{"compound": "FeCoSi", "space_group": "Pnma", "method": "r2SCAN+DMFT at 600 K with a fixed double counting", "DMFT-calculated visible light transmission (VLT) through a 10 nm metal layer [%]": 29, "Eg from paramagnetic DMFT optics [eV]": 0.0, "DMFT optical spectral weight below 0.5 eV relative to band theory [%]": 97, "optical absorption coefficient α at λ = 5000 nm (DMFT) [per μm]": 26.0, "DMFT-calculated reflectivity R at λ = 5000 nm [%]": 83, "flat-surface solar absorptivity calculated by DMFT [%]": 44.2}
{"compound": "Co15Ho2Ni2", "space_group": "R-3m", "method": "r2SCAN+DMFT at 600 K with a fixed double counting", "remark": "4f levels left out", "DMFT-calculated visible light transmission (VLT) through a 10 nm metal layer [%]": 22, "Eg from paramagnetic DMFT optics [eV]": 0.0, "DMFT optical spectral weight below 0.5 eV relative to band theory [%]": 85, "optical absorption coefficient α at λ = 5000 nm (DMFT) [per μm]": 39.7, "DMFT-calculated reflectivity R at λ = 5000 nm [%]": 89, "flat-surface solar absorptivity calculated by DMFT [%]": 32.4}
{"compound": "Al5FeMn4", "space_group": "P4/mmm", "method": "r2SCAN+DMFT at 600 K with a fixed double counting", "DMFT-calculated visible light transmission (VLT) through a 10 nm metal layer [%]": 30, "Eg from paramagnetic DMFT optics [eV]": 0.0, "DMFT optical spectral weight below 0.5 eV relative to band theory [%]": 40, "optical absorption coefficient α at λ = 5000 nm (DMFT) [per μm]": 26.8, "DMFT-calculated reflectivity R at λ = 5000 nm [%]": 83, "flat-surface solar absorptivity calculated by DMFT [%]": 44.4}
{"compound": "Al3FeY2", "space_group": "R-3m", "method": "r2SCAN+DMFT at 600 K with a fixed double counting", "DMFT-calculated visible light transmission (VLT) through a 10 nm metal layer [%]": 25, "Eg from paramagnetic DMFT optics [eV]": 0.0, "DMFT optical spectral weight below 0.5 eV relative to band theory [%]": 90, "optical absorption coefficient α at λ = 5000 nm (DMFT) [per μm]": 27.3, "DMFT-calculated reflectivity R at λ = 5000 nm [%]": 84, "flat-surface solar absorptivity calculated by DMFT [%]": 41}
{"compound": "As8Fe3Rh", "space_group": "P2/m", "method": "r2SCAN+DMFT at 600 K with no U on the anions and a fixed double counting", "DMFT-calculated visible light transmission (VLT) through a 10 nm metal layer [%]": 16, "Eg from paramagnetic DMFT optics [eV]": 0.0, "DMFT optical spectral weight below 0.5 eV relative to band theory [%]": 87, "optical absorption coefficient α at λ = 5000 nm (DMFT) [per μm]": 10.3, "DMFT-calculated reflectivity R at λ = 5000 nm [%]": 61, "flat-surface solar absorptivity calculated by DMFT [%]": 50.6}
{"compound": "AlCo3Mn2", "space_group": "Cmmm", "method": "r2SCAN+DMFT at 600 K with a fixed double counting", "DMFT-calculated visible light transmission (VLT) through a 10 nm metal layer [%]": 19, "Eg from paramagnetic DMFT optics [eV]": 0.0, "DMFT optical spectral weight below 0.5 eV relative to band theory [%]": 47, "optical absorption coefficient α at λ = 5000 nm (DMFT) [per μm]": 23.2, "DMFT-calculated reflectivity R at λ = 5000 nm [%]": 81, "flat-surface solar absorptivity calculated by DMFT [%]": 36.6}
{"compound": "Mn7GaN2", "space_group": "P4/mmm", "method": "r2SCAN+DMFT at 600 K with no U on the anions and a fixed double counting", "DMFT-calculated visible light transmission (VLT) through a 10 nm metal layer [%]": 26, "Eg from paramagnetic DMFT optics [eV]": 0.0, "DMFT optical spectral weight below 0.5 eV relative to band theory [%]": 56, "optical absorption coefficient α at λ = 5000 nm (DMFT) [per μm]": 21.2, "DMFT-calculated reflectivity R at λ = 5000 nm [%]": 79, "flat-surface solar absorptivity calculated by DMFT [%]": 43.9}
{"compound": "MnAlSn", "space_group": "P4/nmm", "method": "r2SCAN+DMFT at 600 K with a fixed double counting", "DMFT-calculated visible light transmission (VLT) through a 10 nm metal layer [%]": 21, "Eg from paramagnetic DMFT optics [eV]": 0.0, "DMFT optical spectral weight below 0.5 eV relative to band theory [%]": 105, "optical absorption coefficient α at λ = 5000 nm (DMFT) [per μm]": 15.5, "DMFT-calculated reflectivity R at λ = 5000 nm [%]": 72, "flat-surface solar absorptivity calculated by DMFT [%]": 48.4}
{"compound": "Fe4Si2Zr", "space_group": "Pnnm", "method": "r2SCAN+DMFT at 600 K with a fixed double counting", "DMFT-calculated visible light transmission (VLT) through a 10 nm metal layer [%]": 24, "Eg from paramagnetic DMFT optics [eV]": 0.0, "DMFT optical spectral weight below 0.5 eV relative to band theory [%]": 92, "optical absorption coefficient α at λ = 5000 nm (DMFT) [per μm]": 25.1, "DMFT-calculated reflectivity R at λ = 5000 nm [%]": 82, "flat-surface solar absorptivity calculated by DMFT [%]": 41.1}
{"compound": "As12Fe4Sr", "space_group": "Im-3", "method": "r2SCAN+DMFT at 600 K with no U on the anions and a fixed double counting", "DMFT-calculated visible light transmission (VLT) through a 10 nm metal layer [%]": 17, "Eg from paramagnetic DMFT optics [eV]": 0.0, "DMFT optical spectral weight below 0.5 eV relative to band theory [%]": 78, "optical absorption coefficient α at λ = 5000 nm (DMFT) [per μm]": 18.0, "DMFT-calculated reflectivity R at λ = 5000 nm [%]": 77, "flat-surface solar absorptivity calculated by DMFT [%]": 51.1, "lab value": "band gap = 0 eV (filled skutterudite, a metal, no gap)"}
{"compound": "BFeNb", "space_group": "P-62m", "method": "r2SCAN+DMFT at 600 K with a fixed double counting", "DMFT-calculated visible light transmission (VLT) through a 10 nm metal layer [%]": 14, "Eg from paramagnetic DMFT optics [eV]": 0.0, "DMFT optical spectral weight below 0.5 eV relative to band theory [%]": 80, "optical absorption coefficient α at λ = 5000 nm (DMFT) [per μm]": 26.2, "DMFT-calculated reflectivity R at λ = 5000 nm [%]": 80, "flat-surface solar absorptivity calculated by DMFT [%]": 41.3}
{"compound": "B2 CoGa", "space_group": "Pm-3m", "method": "r2SCAN+DMFT at 600 K with a fixed double counting", "DMFT-calculated visible light transmission (VLT) through a 10 nm metal layer [%]": 39, "Eg from paramagnetic DMFT optics [eV]": 0.0, "DMFT optical spectral weight below 0.5 eV relative to band theory [%]": 84, "optical absorption coefficient α at λ = 5000 nm (DMFT) [per μm]": 32.6, "DMFT-calculated reflectivity R at λ = 5000 nm [%]": 91, "flat-surface solar absorptivity calculated by DMFT [%]": 48.6}
{"compound": "DyMn6Sn6", "space_group": "P6/mmm", "method": "r2SCAN+DMFT at 600 K with a fixed double counting", "remark": "4f levels left out", "DMFT-calculated visible light transmission (VLT) through a 10 nm metal layer [%]": 20, "Eg from paramagnetic DMFT optics [eV]": 0.0, "DMFT optical spectral weight below 0.5 eV relative to band theory [%]": 64, "optical absorption coefficient α at λ = 5000 nm (DMFT) [per μm]": 19.9, "DMFT-calculated reflectivity R at λ = 5000 nm [%]": 78, "flat-surface solar absorptivity calculated by DMFT [%]": 43.7}
{"compound": "BFeW", "space_group": "Pnma", "method": "r2SCAN+DMFT at 600 K with a fixed double counting", "DMFT-calculated visible light transmission (VLT) through a 10 nm metal layer [%]": 19, "Eg from paramagnetic DMFT optics [eV]": 0.0, "DMFT optical spectral weight below 0.5 eV relative to band theory [%]": 78, "optical absorption coefficient α at λ = 5000 nm (DMFT) [per μm]": 31.3, "DMFT-calculated reflectivity R at λ = 5000 nm [%]": 86, "flat-surface solar absorptivity calculated by DMFT [%]": 40.2}
{"compound": "TbMn4Si2", "space_group": "Cmmm", "method": "r2SCAN+DMFT at 600 K with a fixed double counting", "remark": "4f levels left out", "DMFT-calculated visible light transmission (VLT) through a 10 nm metal layer [%]": 22, "Eg from paramagnetic DMFT optics [eV]": 0.0, "DMFT optical spectral weight below 0.5 eV relative to band theory [%]": 82, "optical absorption coefficient α at λ = 5000 nm (DMFT) [per μm]": 22.2, "DMFT-calculated reflectivity R at λ = 5000 nm [%]": 80, "flat-surface solar absorptivity calculated by DMFT [%]": 40}